Calculated properties

crystal, symmetry, system, method, remark, result
CO2 on the Al-terminated (10-11) surface of Ni2Al3, -, -, RPBE//rev-vdW-DF2, the same calculation in rev-vdW-DF2 missed its lab check on binding energies, "G_ads (harmonic), 10 Pa, 200 °C 0.00 eV; G_ads (harmonic), 10 Pa, 300 °C 0.26 eV; G_ads (harmonic), 10 Pa, 400 °C 0.51 eV"
amorphous phase of In-Ga-Zn-O with 1:4:1 cation stoichiometry, -, "O atom (bonded to 3 Ga; to 4 Ga without the defect; 3.64 Å from the defect) at an O vacancy (charge +2; the missing O was bonded to 2 Ga and 1 Zn; nearest metals Ga at 1.6 Å, Ga at 2.4 Å, Zn at 2.7 Å, Ga at 3.0 Å and Ga at 3.5 Å)", r²SCAN, "not checked against measurements; a learned potential made the glass; includes a lasting rearrangement of the glass; without the cell's charged background, about 0.2 eV higher per unit of positive charge; with the core hole its sign may differ", "initial-state chemical shift of the O 1s binding energy from its mean in the defect-free film 0.94 eV; initial-state contribution to the O 1s binding energy shift, referenced to the same atom with no defect present 0.17 eV"
dissociation of adsorbed HCOOH into adsorbed HCO and OH on Rh(111) with 1.3 cyclopentadienyl (Cp) per nm² already adsorbed, -, surface cell area 1.57 nm², harmonic transition-state theory on r²SCAN+rVV10//rev-vdW-DF2, the same calculation in rev-vdW-DF2 missed its lab check on clean surfaces' barriers; the slab's lower magnetic state isn't used, log10 of the forward rate constant in s⁻¹ at 200 °C 10.0; log10 of the forward rate constant in s⁻¹ at 300 °C 10.3; log10 of the forward rate constant in s⁻¹ at 400 °C 10.5; log10 of the backward rate constant in site⁻¹ s⁻¹ at 300 °C and unit coverages 7.8
HfF4(100) slab, -, "ligand transfer F* + HI → I* + HF, which hands I to a top Hf atom (originally bonded to 6 F), 1.52 nm² surface cell", transition-state theory on rev-vdW-DF2//r²SCAN+rVV10, r2SCAN+rVV10 missed its lab check on barriers; a lower path may exist; the products lie above the transition state, "base-10 logarithm of the forward rate per unoccupied site in s⁻¹, from the gas at 1 Torr, 150 °C -0.1; base-10 logarithm of the forward rate per unoccupied site in s⁻¹, from the gas at 1 Torr, 250 °C 0.3; base-10 logarithm of the forward rate per unoccupied site in s⁻¹, from the gas at 1 Torr, 350 °C 0.6; lg(k/s⁻¹) at 150 °C, reactant already adsorbed 5.3; lg(k/s⁻¹) at 250 °C, reactant already adsorbed 6.6; lg(k/s⁻¹) at 350 °C, reactant already adsorbed 7.5"
zinc-blende ZnS, F-43m, "S on Zn's site, net spin 0 μB at charge 0 and 1 μB at charge -1", DD-r²SCAN, a lower electronic state was found; one vibration describes it poorly; such values missed their lab check, "Huang–Rhys factor on the q = 0 potential energy surface, starting from the q = -1 structure 52; ħω_eff, charge state q = 0, along the 0/-1 configuration coordinate 18 meV; Huang–Rhys factor on the q = -1 potential energy surface, starting from the q = 0 structure 78; ħω_eff, charge state q = -1, along the 0/-1 configuration coordinate 16 meV; emission FWHM at 0 K for hole capture in charge state -1 0.24 eV"
gaseous Ru(SiClF2)Cl3, -, -, PBE0-D3(BJ)//ωB97X-D3(BJ), -, spin-state energy of the triplet with respect to the singlet 0.0 kJ/mol
"hydroxylated α-Al2O3(0001), with 15.3 bridging OH per nm²", -, "reaction O-H* + B(OEt)3 → O-B(OEt)2* + EtOH (first ligand exchange), 1.37 nm² cell", HSE06-D3(BJ)//r²SCAN+rVV10, -, "calculated E_LUMO − E_HOMO of the thin slab before the step (surface states counted) 5.65 eV; energy of the slab's highest occupied state with respect to vacuum prior to reaction -6.32 eV; lowest unoccupied eigenvalue of the slab prior to the step (E_vac = 0) -0.67 eV; calculated thin-slab band gap with surface states for the activated complex 5.74 eV; calculated thin-slab band gap with surface states for the product surface after any gaseous product has desorbed 5.39 eV; E_HOMO (slab, vs. vacuum, after reaction, any gas product removed) -5.95 eV"
amorphous Ga-Zn oxide (Ga:Zn = 2:1), -, "O atom (bonded to 1 Ga and 2 Zn; 2.23 Å from the defect) at interstitial H (charge -1; as a hydroxyl; nearest metals Ga at 2.4 Å, Zn at 2.5 Å, Zn at 3.1 Å, Ga at 3.1 Å and Zn at 3.2 Å)", LAK on r²SCAN geometries, such values missed their lab check; a learned potential made the glass; it may ionize in a larger cell; metals trap two of the electrons, nuclear quadrupole coupling constant C_Q of ¹⁷O 3.83 MHz
MoO2Cl2* → MoO2Cl* + Cl* on Mo(110) precovered with 7.1 CO/nm², -, surface cell area 1.12 nm², harmonic transition-state theory on r²SCAN+rVV10//rev-vdW-DF2, "the same calculation in rev-vdW-DF2 missed its lab check on clean surfaces' barriers; it may split as it lands; may be too fast, as any rise to the separated fragments isn't counted", log10 of the forward rate constant in s⁻¹ at 200 °C 11.4; log10 of the forward rate constant in s⁻¹ at 300 °C 11.7; log10 of the forward rate constant in s⁻¹ at 400 °C 11.8
reactant complex (RC) of the protolysis Nb(CH3O)2Cl3(g) + CH3OH(g) → Nb(CH3O)3Cl2(g) + HCl(g), -, spin multiplicity 1, ωB97X-D3(BJ), -, Nb–Cl separation for the bond that undergoes scission in the reaction 2.41 Å; Mayer bond order for the niobium–chlorine bond that undergoes cleavage in the reaction 0.90; H–O separation for the bond that undergoes scission in the reaction 0.97 Å; Mayer bond order for the hydrogen–oxygen bond that undergoes cleavage in the reaction 0.92; Nb–O distance (bond formed in the reaction) 2.31 Å; Mayer bond order for the niobium–oxygen bond established in the course of the reaction 0.32
substitutional N on the O site in amorphous Ga-Zn-O (Ga:Zn = 1:2), -, "first shell of the O site before the defect is introduced: Ga at 1.77 Å, Zn at 1.90 and 1.96 Å", HISS, "a learned potential made the glass; not checked against measurements, and a related check on crystals missed; a single hole may be bound too weakly; one site in one model", donor ionization energy (0/+) 1.46 eV; (-/0) defect level below the bottom of the conduction band 0.94 eV; (0/+) defect level above the top of the valence band 2.20 eV; acceptor ionization energy (-/0) 2.72 eV
amorphous In-Ga-O with In:Ga = 1:2, -, "O atom (bonded to 1 In and 2 Ga; 2.94 Å from the defect) at an O vacancy with two H 3.5 and 4.1 Å away (charge 0; as two H on metals; the missing O was bonded to 1 In and 2 Ga; the metals nearest to the vacant site are Ga at 2.0 Å, In at 2.0 Å, Ga at 2.3 Å, In at 3.0 Å and In at 3.5 Å)", r²SCAN, not checked against measurements; a learned potential made the glass; with the core hole its sign may differ, "initial-state chemical shift of the O 1s binding energy from its mean in the defect-free film 0.17 eV; initial-state contribution to the O 1s binding energy shift, referenced to the same atom with no defect present 0.23 eV"